Calculated properties

crystal	space group	system	theory	remark	transverse orbital magnetoresistance Δρ/ρ at Bλ = 100 T nm (averaged over three axes) [%]	transverse orbital magnetoresistance Δρ/ρ at Bλ = 1000 T nm (averaged over three axes) [%]	orbital Δρ/ρ (B ∥ I, three-axis average, Bℓ = 100 T nm) [%]	orbital Δρ/ρ (B ∥ I, three-axis average, Bℓ = 1000 T nm) [%]
cubic perovskite CaNiH3	-	r2SCAN lattice parameters and atomic positions	PBEsol + Boltzmann transport with a constant mean free path	not checked against measurements	0.38	14	0.056	0.80
Hg1 K1	P-1	r2SCAN-optimized geometry with lattice parameters a < b < c	HSE06 + Boltzmann transport with a constant mean free path	not checked against measurements	3.3	59	1.7	25
B2 Ru1 Y1	Pnma	r2SCAN cell and atomic positions, with c > a > b	LAK + Boltzmann transport with a constant mean free path	not checked against measurements	2.0	62	1.0	19
L12 Pt3Ag	Pm-3m	r2SCAN structure	PBEsol + Boltzmann transport with a constant mean free path	not checked against measurements	2.7	55	1.2	20
Bi1 Pb1 Pd2	Cm	at the r2SCAN equilibrium geometry, lattice constants ordered c < a < b	r²SCAN + Boltzmann transport with a constant mean free path	not checked against measurements	2.7	53	1.4	26
Au4 K1 Sn2	I-4c2	r2SCAN lattice parameters and atomic positions	r²SCAN with spin–orbit coupling + Boltzmann transport with a constant mean free path	not checked against measurements	4.7	84	1.6	23
Ca2 Na2 O10 Ta3	I4/mmm	r2SCAN lattice parameters and atomic positions	r²SCAN with spin–orbit coupling + Boltzmann transport with a constant mean free path	not checked against measurements	0.95	61	0.010	0.26
C49 zirconium disilicide	-	at the r2SCAN equilibrium geometry, lattice constants ordered c < a < b	HSE06 + Boltzmann transport with a constant mean free path	not checked against measurements	1.5	49	0.92	28